## MoSSe, sheet
revPBE results
remark: doubtful
electron affinity (EA): 4.2 eV

## intermetallic KZnBi (space group P4/nmm, No. 129), (100) surface plane, 11.8 Å thick film
rVV10 results
remark: doubtful
work function: 3.3 eV

## InSe (indium(II) selenide), two-dimensional structure
MACE-MPA-0 (machine-learned potential) results
average in-plane Young's modulus of the sheet: 47.34 N/m

## HgSiCSe, Si_Se⁰ center in a sheet, in-plane strain εxx = εyy = +1.5%, 36 atoms per cell
DFT-PBE results
remark: doubtful
work function: 4.3 eV

## CdO (space group Fm-3m)
DFT-PBE results
remark: doubtful
density of states within about 0.4 eV of the Fermi energy: 0.050 states/eV per atom

## ordered Ge0.25Si0.75O2 (space group Pmmm, No. 47)
DFT-PBEsol results
lattice constant a: 2.734 Å
unit-cell parameter b: 6.004 Å
c lattice constant: 6.032 Å

## CrMoCN (space group P3m1, No. 156)
MACE-MPA-0 (machine-learned potential) results
volume per atom: 9 Å3/atom

## face-centered cubic elemental rhodium, (111) surface plane, 6.6 Å thick film
DFT-PBEsol results
specific surface energy: 2.4 J m⁻²